Calculated properties

With r2SCAN on HSE06 geometries, we obtain for an Al–Ta defect pair ($\mathrm{Al_{Hf}}$–$\mathrm{Ta_{Hf}}$) in polar orthorhombic HfO$_2$ in Pca2$_1$ (charge -1, spin 1/2, about C1 symmetry, nucleus: Hf with 7 O at 2.02 to 2.28 Å, 3.42 Å from the atom with the most spin) (remark: the electron may be partly the host's own) a net unpaired spin inside the atomic Voronoi polyhedron of 0.009 electrons. With DFT-HSE06, we obtain for a C–C defect pair ($\mathrm{C_{O}}$–$\mathrm{C_{O}}$) in corundum (Al$_2$O$_3$) (charge +1, spin 1/2, about C1 symmetry, nucleus: Al with 5 O at 1.86 to 1.98 Å and 1 C at 2.04 Å, 2.04 Å from the atom with the most spin) a net unpaired spin inside the atomic Voronoi polyhedron of 0.033 electrons, a s-orbital spin population in the atom's PAW sphere of 0.008 electrons, a p-projected spin magnetization within the atom's PAW sphere of 0.011 electrons and an atomic d spin population ρ$_d$ (PAW sphere) of 0.005 electrons. Calculations on Co on Zr's site in monoclinic ZrO2 in P21/c (charge -1, spin 2, about C1 symmetry, nucleus: Zr with 7 O at 2.05 to 2.29 Å, 3.82 Å from the atom with the most spin) with r2SCAN on HSE06 geometries yield a net unpaired spin inside the atomic Voronoi polyhedron of 0.011 electrons. With PBEsol on HSE06 geometries, we obtain for a Ga–vacancy defect pair ($\mathrm{Ga_{Hf}}$–$\mathrm{V_{O}}$) in ordered Hf$_{0.5}$Zr$_{0.5}$O$_2$ in Pc (polar orthorhombic phase, Hf and Zr in alternate (001) planes, charge -2, spin 1/2, on the O site with 2 Hf and 1 Zr at a mean 2.11 Å, about C1 symmetry, nucleus: Zr with 7 O at 2.04 to 2.25 Å, 3.52 Å from the atom with the most spin) a net unpaired spin inside the atomic Voronoi polyhedron of 0.019 electrons. With PBEsol on HSE06 geometries, we obtain for N on P's site next to a vacancy of In in zinc-blende InP in F-43m (charge -2, spin 1/2, about Cs symmetry, nucleus: P with 4 In at 2.56 to 2.58 Å, 4.04 Å from the atom with the most spin) a net unpaired spin inside the atomic Voronoi polyhedron of 0.046 electrons. With r2SCAN on HSE06 geometries, we obtain for a C–O defect pair ($\mathrm{C_{Si}}$–$\mathrm{O_{C}}$) in 4H-CSi (4H polytype, charge +1, spin 1/2, on the hexagonal site of C and the quasi-cubic site of Si, about Cs symmetry, nucleus: C with 1 C at 1.56 Å and 3 Si at 1.91 to 1.95 Å, 1.56 Å from the atom with the most spin, mean of 3 alike) a net unpaired spin inside the atomic Voronoi polyhedron of 0.013 electrons. Calculations on Nb on the Si site ($\mathrm{Nb_{Si}}$) in β-N$_4$Si$_3$ (charge -1, spin 1, about Cs symmetry, nucleus: Si with 4 N at 1.69 to 1.75 Å, 3.34 Å from the atom with the most spin, mean of 2 alike) with DFT-HSE06 yield a net unpaired spin inside the atomic Voronoi polyhedron of 0.010 electrons, a s-orbital spin population in the atom's PAW sphere of 0.004 electrons, a p-projected spin magnetization within the atom's PAW sphere of 0.004 electrons and an atomic d spin population ρ$_d$ (PAW sphere) of 0.002 electrons. With DD-PBE0 on HSE06 geometries, we obtain for an Au–In defect pair ($\mathrm{Au_{Si}}$–$\mathrm{In_{Si}}$) in Si (charge +1, spin 1/2, about Cs symmetry, nucleus: Au with 3 Si at 2.40 to 2.43 Å and 1 In at 2.73 Å, part of the defect, 2.4 Å from the atom with the most spin) a net unpaired spin inside the atomic Voronoi polyhedron of 0.124 electrons. Calculations on S on As's site next to a vacancy of Ga in zinc-blende GaAs in F-43m (charge -1, spin 1/2, about Cs symmetry, nucleus: Ga with 4 As at 2.44 to 2.47 Å, 2.44 Å from the atom with the most spin, mean of 2 alike) with DD-PBE0 on HSE06 geometries yield a net unpaired spin inside the atomic Voronoi polyhedron of 0.008 electrons. With r2SCAN on HSE06 geometries, we obtain for a vacancy–H defect pair ($\mathrm{V_{O}}$–$\mathrm{H_{i}}$) in O$_4$SiZr in I4$_1$/amd (charge 0, spin 1/2, about Cs symmetry, nucleus: Si with 1 H at 1.47 Å and 3 O at 1.61 to 1.62 Å, 3.2 Å from the atom with the most spin) (remark: this charge is never the stable one) a net unpaired spin inside the atomic Voronoi polyhedron of 0.042 electrons. With DFT-HSE06, we obtain for Cu on La's site in hexagonal La2O3 in P-3m1 (charge +2, spin 1, about C1 symmetry, nucleus: La with 7 O at 2.34 to 2.81 Å, 2.72 Å from the atom with the most spin, mean of 2 alike) (remark: a lower, rearranged state exists) a net unpaired spin inside the atomic Voronoi polyhedron of -0.005 electrons, a p-projected spin magnetization within the atom's PAW sphere of -0.001 electrons, an atomic d spin population ρ$_d$ (PAW sphere) of -0.002 electrons and a f-orbital spin population in the atom's PAW sphere of -0.001 electrons. With r2SCAN on HSE06 geometries, we obtain for Be on C's site next to a vacancy of C in C in Fd-3m (charge -2, spin 1, about C3v symmetry, nucleus: C with 3 C at 1.51 to 1.53 Å and 1 Be at 1.73 Å, 2.96 Å from the atom with the most spin, mean of 3 alike) a net unpaired spin inside the atomic Voronoi polyhedron of 0.055 electrons. With PBEsol on HSE06 geometries, we obtain for a vacancy–H defect pair ($\mathrm{V_{Ga}}$–$\mathrm{H_{i}}$) in GaP (charge -1, spin 1/2, about Cs symmetry, nucleus: P with 4 Ga at 2.36 to 2.38 Å, 3.82 Å from the atom with the most spin, mean of 2 alike) a net unpaired spin inside the atomic Voronoi polyhedron of 0.043 electrons. Calculations on a vacancy–H defect pair ($\mathrm{V_{Ge}}$–$\mathrm{H_{i}}$) in Ge (at the measured lattice, charge 0, spin 1/2, about Cs symmetry, nucleus: Ge with 4 Ge at 2.45 to 2.47 Å, 4.17 Å from the atom with the most spin, mean of 2 alike) with r2SCAN on HSE06 geometries (remark: probably depends on the cell's size; sensitive to the k-mesh) yield a net unpaired spin inside the atomic Voronoi polyhedron of 0.038 electrons. With PBEsol on HSE06 geometries, we obtain for Mn on Ga's site next to P on N's site in wurtzite GaN in P63mc (charge 0, spin 2, about C3v symmetry, nucleus: Mn with 3 N at 1.99 Å and 1 P at 2.24 Å, part of the defect and with the most spin) a net unpaired spin inside the atomic Voronoi polyhedron of 3.544 electrons. Calculations on a Si–vacancy defect pair ($\mathrm{Si_{Y}}$–$\mathrm{V_{O}}$) in cubic O$_3$Y$_2$ (charge +2, spin 1/2, on the Y site with 6 O at a mean 2.28 Å, about C1 symmetry, nucleus: Y with 5 O at 2.19 to 2.41 Å, 4.08 Å from the atom with the most spin) with r2SCAN on HSE06 geometries yield a net unpaired spin inside the atomic Voronoi polyhedron of 0.225 electrons. Calculations on Co on the Ti site ($\mathrm{Co_{Ti}}$) in anatase O$_2$Ti in I4$_1$/amd (charge +1, spin 1, about Cs symmetry, nucleus: Ti with 6 O at 1.93 to 1.97 Å, 3.72 Å from the atom with the most spin) with DD-PBE0 on HSE06 geometries (remark: a lower, rearranged state exists) yield a net unpaired spin inside the atomic Voronoi polyhedron of 0.003 electrons. Calculations on Sc on Hf's site in HfSiO4 in I41/amd (charge 0, spin 1/2, about C1 symmetry, nucleus: Hf with 8 O at 2.07 to 2.30 Å, 2.16 Å from the atom with the most spin) with PBEsol on HSE06 geometries (remark: a lower, rearranged state exists) yield a net unpaired spin inside the atomic Voronoi polyhedron of -0.007 electrons. Calculations on Hg on the Si site ($\mathrm{Hg_{Si}}$) in low quartz (O$_2$Si) (charge -1, spin 1/2, about C2 symmetry, nucleus: Hg with 4 O at 1.98 to 2.20 Å, part of the defect and with the most spin) with PBEsol on HSE06 geometries yield a net unpaired spin inside the atomic Voronoi polyhedron of 0.223 electrons.